Simulation summary

r²SCAN+U gives Li<sub>3</sub>Fe<sub>2</sub>RhO<sub>6</sub> (C2/m) a shortest Fe–O bond length of 2.04 Å, a shortest Rh–O bond length of 2.06 Å and a shortest Li–O bond length of 2.12 Å.
r2SCAN meta-GGA predicts that Ag<sub>6</sub>AlSb (P4/mmm) has an Ag–Ag nearest-neighbor distance of 2.85 Å, a shortest Ag–Al bond length of 2.85 Å and a shortest Ag–Sb bond length of 2.92 Å.
r²SCAN+rVV10 predicts that C<sub>8</sub>H<sub>3</sub>BrS<sub>3</sub> (P2<sub>1</sub>/c) has a shortest C–H bond length of 1.08 Å, a C–C nearest-neighbor distance of 1.36 Å, a shortest C–S bond length of 1.71 Å and a shortest C–Br bond length of 1.89 Å.
r²SCAN+rVV10 gives Rb<sub>4</sub>CeDy<sub>3</sub>S<sub>8</sub> (R-3m) a shortest Dy–S bond length of 2.76 Å, a shortest Ce–S bond length of 2.85 Å and a shortest Rb–S bond length of 3.26 Å.
r²SCAN+rVV10 predicts that K<sub>2</sub>SrGeCl<sub>6</sub> (R3) has a shortest Ge–Cl bond length of 2.65 Å, a shortest Sr–Cl bond length of 2.85 Å and a shortest K–Cl bond length of 3.08 Å.
r2SCAN meta-GGA predicts that pyrite-type MgSe<sub>2</sub> (Pa-3) has a Se–Se nearest-neighbor distance of 2.38 Å and a shortest Mg–Se bond length of 2.73 Å.
r2SCAN meta-GGA predicts that TiCrRh<sub>6</sub> (P4/mmm) has a Rh–Rh nearest-neighbor distance of 2.66 Å, a shortest Cr–Rh bond length of 2.68 Å and a shortest Ti–Rh bond length of 2.69 Å.
r²SCAN+rVV10 gives K<sub>2</sub>SrCdP<sub>2</sub> (Pmc2<sub>1</sub>) a shortest Cd–P bond length of 2.69 Å, a shortest Sr–P bond length of 3.04 Å and a shortest K–P bond length of 3.10 Å.
r2SCAN meta-GGA gives Rb3Zn2PdF9 (P-3m1) a shortest Zn–F bond length of 2.03 Å, a shortest Pd–F bond length of 2.18 Å and a shortest Rb–F bond length of 2.93 Å.
r2SCAN meta-GGA gives MgPtNpO<sub>6</sub> (P-31c) a shortest Pt–O bond length of 2.02 Å, a shortest Np–O bond length of 2.08 Å and a shortest Mg–O bond length of 2.12 Å.
r2SCAN meta-GGA gives Cu<sub>4</sub>Se<sub>3</sub>S (Pmn2<sub>1</sub>) a shortest Cu–S bond length of 2.22 Å and a shortest Cu–Se bond length of 2.35 Å.
r2SCAN meta-GGA gives Ba6Si2O (P21/c) a shortest Ba–O bond length of 2.72 Å and a shortest Ba–Si bond length of 3.29 Å.
r²SCAN+U predicts that Cu<sub>3</sub>Ni(OH)<sub>6</sub>Br<sub>2</sub> (R-3m) has a shortest O–H bond length of 0.98 Å, a shortest Cu–O bond length of 1.99 Å, a shortest Ni–O bond length of 2.10 Å and a shortest H–Br bond length of 2.17 Å.
r2SCAN meta-GGA predicts that PtZn<sub>2</sub>Al (Pmmn) has a shortest Pt–Al bond length of 2.62 Å and a Zn–Zn nearest-neighbor distance of 2.62 Å.
r²SCAN+U+rVV10 gives NaMoCl6 (P42/m) a shortest Mo–Cl bond length of 2.33 Å and a shortest Na–Cl bond length of 2.76 Å.
r2SCAN meta-GGA predicts that MgHf<sub>6</sub>In (P4/mmm) has a Hf–Hf nearest-neighbor distance of 3.12 Å, a shortest Hf–In bond length of 3.12 Å and a shortest Mg–Hf bond length of 3.12 Å.
r2SCAN meta-GGA gives Ni<sub>7</sub>InGe<sub>2</sub> (I4/mmm) a shortest Ni–Ge bond length of 2.31 Å, a shortest Ni–In bond length of 2.61 Å and a Ni–Ni nearest-neighbor distance of 2.61 Å.
r²SCAN+rVV10 gives C<sub>8</sub>H<sub>20</sub>N<sub>6</sub>O<sub>4</sub>S<sub>2</sub> (P-1) a shortest H–N bond length of 1.04 Å, a shortest C–H bond length of 1.09 Å, a shortest C–N bond length of 1.18 Å, a shortest C–O bond length of 1.26 Å and a shortest C–S bond length of 1.63 Å.
r2SCAN meta-GGA gives Zr<sub>2</sub>Zn (Cmcm) a shortest Zr–Zn bond length of 2.87 Å.
r2SCAN meta-GGA gives Sc<sub>3</sub>Hf<sub>4</sub> (P6<sub>3</sub>/m) a Hf–Hf nearest-neighbor distance of 3.12 Å and a shortest Sc–Hf bond length of 3.16 Å.
r²SCAN+rVV10 gives C13H17ClN4O4 (P21) a shortest C–Cl bond length of 1.81 Å.
r2SCAN meta-GGA gives YMo<sub>2</sub>Ge<sub>2</sub>C (P4/mmm) a shortest Mo–C bond length of 2.11 Å, a Ge–Ge nearest-neighbor distance of 2.39 Å and a shortest Y–C bond length of 2.74 Å.
r2SCAN meta-GGA gives Sc<sub>5</sub>Sb<sub>2</sub>Te<sub>2</sub> (Cmce) a shortest Sc–Sb bond length of 2.90 Å and a shortest Sc–Te bond length of 2.91 Å.
r2SCAN meta-GGA gives TiMo (Imma) a Mo–Mo nearest-neighbor distance of 2.59 Å and a shortest Ti–Mo bond length of 2.75 Å.